Computed values

LDA predicts that the (110) surface of MgTaRuIr (F-43m) (19.8 Å film) (remark: doubtful: it includes the strain energy of another functional's geometry) has a surface energy per unit area of 2.77 J/m2.
PBEsol predicts that a (100)-oriented Pb2AuI7 surface (P-1) (12.9 Å film) has a surface energy per unit area of 0.11 J/m2.
HISS predicts that the (010) surface of Ba2Cu2HfS5 (C2/m) (7.8 Å film) (remark: doubtful: it includes the strain energy of another functional's geometry) has a surface energy per unit area of 0.51 J/m2.
r2SCAN gives the (11-20) surface of SrGa5 (P6/mmm) (11.4 Å film) a surface energy per unit area of 0.66 J/m2.
MACE-MPA-0 (machine-learned potential) predicts that a (100)-oriented TiTaCu surface (P4/nmm) (8.0 Å film) has a surface energy per unit area of 2.04 J/m2.
MACE-MPA-0 (machine-learned potential) gives a (110)-oriented Ta4W3Mo4 surface (C2/m) (8.9 Å film) a surface energy per unit area of 3.03 J/m2.
r²SCAN+SOC gives a (100)-oriented BaAg2Ge2 surface (I4/mmm) (9.1 Å film) a surface energy per unit area of 0.82 J/m2.
r2SCAN predicts that a (110)-oriented Heusler TiCo2Al surface (8.1 Å film) has a surface energy per unit area of 2.55 J/m2.
HSE06 gives a (100)-oriented ScRhPtIn surface (I-4m2) (8.5 Å film) (remark: doubtful: it includes the strain energy of another functional's geometry) a surface energy per unit area of 1.57 J/m2.
PET-OMat-S (machine-learned potential) gives a (100)-oriented Cu8Al surface (I4/mmm) (7.6 Å film) a surface energy per unit area of 1.67 J/m2.
r2SCAN gives a (101)-oriented Ti5GaSb2 surface (I4/mcm) (4.6 Å film) a surface energy per unit area of 1.55 J/m2.
r2SCAN gives a (11-20)-oriented Cd3Zn2Se2Te3 surface (R3m) (8.7 Å film) a surface energy per unit area of 0.29 J/m2.